| Crystal | Functional | Barrier height ΦBn [eV] |
|---|---|---|
| Al3Sc(111)–layered boron nitride-structured BN(0001) interface | r2SCAN+rVV10 with HSE06 band edges | 3.05 |